First-principles data

W₃B₄ (Immm, orthorhombic) was studied in HSE06 hybrid DFT, where its cell volume per atom equals 9.6 Å3/atom.

Within PET-OMat-S (machine-learned potential), Sr₂SbI (R3̄m, rhombohedral) is found to have a cell volume per atom of 41.0 Å3/atom.